Computed values

We ran r2SCAN+rVV10 shifted to the HSE06 gap on Ga2AlTe3 (space group C2/m) and found that its calculated onset above band gap is 0.33 eV, its onset of direct absorption at 10 per μm is 2.77 eV, its direct absorption at 589 nm is 1.5 per μm and its efficiency of an ideal solar cell 0.5 μm thick by direct absorption is 22.6 %.
We ran r2SCAN+rVV10 shifted to the HSE06 gap on Tl2Pa2Se5 (space group Cmce) and found that its calculated onset above band gap is 0.00 eV, its onset of direct absorption at 10 per μm is 1.62 eV, its direct absorption at 589 nm is 7.2 per μm and its efficiency of an ideal solar cell 0.5 μm thick by direct absorption is 32.5 %.
When LiInUBr6 (space group P-31c) is calculated with r2SCAN+U shifted to the HSE06 gap, the calculated onset above band gap is 0.23 eV, the onset of direct absorption at 10 per μm is 4.48 eV, the direct absorption at 589 nm is 0.00 per μm and the efficiency of an ideal solar cell 0.5 μm thick by direct absorption is 12.7 %.
We ran r2SCAN+rVV10 shifted to the HSE06 gap on Tl4GeSe4 (space group C2/c) and found that its calculated onset above band gap is 0.37 eV, its onset of direct absorption at 10 per μm is 2.16 eV, its direct absorption at 589 nm is 6.4 per μm and its efficiency of an ideal solar cell 0.5 μm thick by direct absorption is 21.5 %.
We ran r2SCAN+U shifted to the HSE06 gap on Ni2Co3Te3O16 (space group Cm) and found that its calculated onset above band gap is 0.29 eV, its onset of direct absorption at 10 per μm is 2.17 eV, its direct absorption at 589 nm is 7.9 per μm and its efficiency of an ideal solar cell 0.5 μm thick by direct absorption is 23.6 %.
We ran r2SCAN+rVV10 shifted to the HSE06 gap on Pb2SbI (space group R-3m) and found that its calculated onset above band gap is 0.47 eV, its onset of direct absorption at 10 per μm is 1.30 eV, its direct absorption at 589 nm is 69 per μm and its efficiency of an ideal solar cell 0.5 μm thick by direct absorption is 0.6 %.
When Cs2MgPo2 (space group Ibam) is calculated with r2SCAN+rVV10 shifted to the HSE06 gap, the calculated onset above band gap is 0.33 eV, the onset of direct absorption at 10 per μm is 3.34 eV, the direct absorption at 589 nm is 0.00 per μm and the efficiency of an ideal solar cell 0.5 μm thick by direct absorption is 8.8 %.
When NaAg2TcF8 (space group P2/m) is calculated with r2SCAN+rVV10 shifted to the HSE06 gap, the calculated onset above band gap is 0.09 eV, the onset of direct absorption at 10 per μm is 0.89 eV and the efficiency of an ideal solar cell 0.5 μm thick by direct absorption is 22.3 %.
When Mn3Cr3Sb2O16 (space group Cm) is calculated with r2SCAN+U shifted to the HSE06 gap, the calculated onset above band gap is 0.23 eV, the onset of direct absorption at 10 per μm is 1.33 eV, the direct absorption at 589 nm is 4.5 per μm and the efficiency of an ideal solar cell 0.5 μm thick by direct absorption is 23.9 %.
When PaNCl (space group Pmmn) is calculated with r2SCAN+rVV10 shifted to the HSE06 gap, the calculated onset above band gap is 0.26 eV, the onset of direct absorption at 10 per μm is 1.61 eV, the direct absorption at 589 nm is 32 per μm and the efficiency of an ideal solar cell 0.5 μm thick by direct absorption is 24.1 %.
We ran r2SCAN shifted to the HSE06 gap on Cs4Au2O (space group C2/m) and found that its calculated onset above band gap is 0.67 eV, its onset of direct absorption at 10 per μm is 2.84 eV, its direct absorption at 589 nm is 0.30 per μm and its efficiency of an ideal solar cell 0.5 μm thick by direct absorption is 12.8 %.
We ran r2SCAN+rVV10 shifted to the HSE06 gap on Hg7InS6Cl5 (space group P-1) and found that its calculated onset above band gap is 0.47 eV, its onset of direct absorption at 10 per μm is 3.65 eV, its direct absorption at 589 nm is 0.00 per μm and its efficiency of an ideal solar cell 0.5 μm thick by direct absorption is 6.1 %.
We ran r2SCAN+U shifted to the HSE06 gap on BaLa3Mn4O10 (space group Cc) and found that its calculated onset above band gap is 0.14 eV, its onset of direct absorption at 10 per μm is 1.75 eV, its direct absorption at 589 nm is 16 per μm and its efficiency of an ideal solar cell 0.5 μm thick by direct absorption is 25.7 %.
When Tl2HgF8 (space group C2/m) is calculated with r2SCAN shifted to the HSE06 gap, the calculated onset above band gap is 1.01 eV, the onset of direct absorption at 10 per μm is 4.61 eV, the direct absorption at 589 nm is 0.00 per μm and the efficiency of an ideal solar cell 0.5 μm thick by direct absorption is 2.2 %.
When SrPtIrO6 (space group P312) is calculated with r2SCAN shifted to the HSE06 gap, the calculated onset above band gap is 0.22 eV, the onset of direct absorption at 10 per μm is 1.87 eV, the direct absorption at 589 nm is 59 per μm and the efficiency of an ideal solar cell 0.5 μm thick by direct absorption is 24.5 %.
We ran r2SCAN+rVV10 shifted to the HSE06 gap on Ba2CaBi2 (space group P-3m1) and found that its calculated onset above band gap is 0.66 eV, its onset of direct absorption at 10 per μm is 1.38 eV, its direct absorption at 589 nm is 27 per μm and its efficiency of an ideal solar cell 0.5 μm thick by direct absorption is 9.1 %.
We ran r2SCAN+rVV10 shifted to the HSE06 gap on SrPdCl6 (space group R-3m) and found that its calculated onset above band gap is 0.39 eV, its onset of direct absorption at 10 per μm is 2.29 eV, its direct absorption at 589 nm is 0.62 per μm and its efficiency of an ideal solar cell 0.5 μm thick by direct absorption is 17.0 %.
When K3Dy3PaS8 (space group R-3m) is calculated with r2SCAN+rVV10 shifted to the HSE06 gap (remark: 4f levels left out), the calculated onset above band gap is 0.17 eV, the onset of direct absorption at 10 per μm is 4.63 eV, the direct absorption at 589 nm is 2.1 per μm and the efficiency of an ideal solar cell 0.5 μm thick by direct absorption is 16.1 %.
When K2Li2NpTe4 (space group C2/m) is calculated with r2SCAN+rVV10 shifted to the HSE06 gap, the calculated onset above band gap is 0.17 eV, the onset of direct absorption at 10 per μm is 1.85 eV, the direct absorption at 589 nm is 17 per μm and the efficiency of an ideal solar cell 0.5 μm thick by direct absorption is 26.9 %.
We ran r2SCAN shifted to the HSE06 gap on Mg3HgO4 (space group Pmn21) and found that its calculated onset above band gap is 0.25 eV, its onset of direct absorption at 10 per μm is 3.42 eV, its direct absorption at 589 nm is 0.00 per μm and its efficiency of an ideal solar cell 0.5 μm thick by direct absorption is 6.1 %.
When CaY2Se4 (space group Imma) is calculated with r2SCAN+rVV10 shifted to the HSE06 gap, the calculated onset above band gap is 1.09 eV, the onset of direct absorption at 10 per μm is 3.25 eV, the direct absorption at 589 nm is 0.091 per μm and the efficiency of an ideal solar cell 0.5 μm thick by direct absorption is 6.0 %.
We ran r2SCAN+rVV10 shifted to the HSE06 gap on Li2CeCuCl8 (space group P-1) and found that its calculated onset above band gap is 0.06 eV, its onset of direct absorption at 10 per μm is 2.71 eV, its direct absorption at 589 nm is 0.00 per μm and its efficiency of an ideal solar cell 0.5 μm thick by direct absorption is 11.4 %.
When InPu2Br6 (space group P-31m) is calculated with r2SCAN+rVV10 shifted to the HSE06 gap, the calculated onset above band gap is 0.00 eV, the onset of direct absorption at 10 per μm is 0.64 eV, the direct absorption at 589 nm is 0.59 per μm and the efficiency of an ideal solar cell 0.5 μm thick by direct absorption is 8.1 %.
When RhGeTe (space group P21) is calculated with r2SCAN shifted to the HSE06 gap, the calculated onset above band gap is 0.18 eV, the onset of direct absorption at 10 per μm is 0.98 eV, the direct absorption at 589 nm is 49 per μm and the efficiency of an ideal solar cell 0.5 μm thick by direct absorption is 9.7 %.
When Cr5Al (space group Cmmm) is calculated with r2SCAN shifted to the HSE06 gap, the calculated onset above band gap is 0.34 eV, the onset of direct absorption at 10 per μm is 0.81 eV, the direct absorption at 589 nm is 55 per μm and the efficiency of an ideal solar cell 0.5 μm thick by direct absorption is 0.1 %.
We ran r2SCAN shifted to the HSE06 gap+SOC on black orthorhombic CsPbI3 and found that its calculated onset above band gap is 0.20 eV, its onset of direct absorption at 10 per μm is 2.16 eV, its direct absorption at 589 nm is 7.1 per μm and its efficiency of an ideal solar cell 0.5 μm thick by direct absorption is 27.9 %.
We ran r2SCAN+rVV10 shifted to the HSE06 gap on C32H24N2O14Rh2 (space group P-1) and found that its calculated onset above band gap is 0.19 eV, its onset of direct absorption at 10 per μm is 3.14 eV, its direct absorption at 589 nm is 0.21 per μm and its efficiency of an ideal solar cell 0.5 μm thick by direct absorption is 6.5 %.
We ran r2SCAN+rVV10 shifted to the HSE06 gap on CaSnSe2 (space group R-3m) and found that its calculated onset above band gap is 0.50 eV, its onset of direct absorption at 10 per μm is 2.66 eV, its direct absorption at 589 nm is 1.6 per μm and its efficiency of an ideal solar cell 0.5 μm thick by direct absorption is 20.9 %.
We ran r2SCAN+U shifted to the HSE06 gap on Ba3MnSb2O9 (space group P-3m1) and found that its calculated onset above band gap is 0.88 eV, its onset of direct absorption at 10 per μm is 3.50 eV, its direct absorption at 589 nm is 1.9 per μm and its efficiency of an ideal solar cell 0.5 μm thick by direct absorption is 10.8 %.
We ran r2SCAN+rVV10 shifted to the HSE06 gap on NbTeS4 (space group P-1) and found that its calculated onset above band gap is 0.20 eV, its onset of direct absorption at 10 per μm is 1.40 eV, its direct absorption at 589 nm is 16 per μm and its efficiency of an ideal solar cell 0.5 μm thick by direct absorption is 26.5 %.
When ZrSe2S (space group P21/m) is calculated with r2SCAN+rVV10 shifted to the HSE06 gap, the calculated onset above band gap is 0.50 eV, the onset of direct absorption at 10 per μm is 2.01 eV, the direct absorption at 589 nm is 10 per μm and the efficiency of an ideal solar cell 0.5 μm thick by direct absorption is 19.6 %.
We ran r2SCAN+rVV10 shifted to the HSE06 gap on K4LaTb3Se8 (space group R-3m) (remark: 4f levels left out) and found that its calculated onset above band gap is 0.55 eV, its onset of direct absorption at 10 per μm is 3.50 eV, its direct absorption at 589 nm is 0.00 per μm and its efficiency of an ideal solar cell 0.5 μm thick by direct absorption is 2.0 %.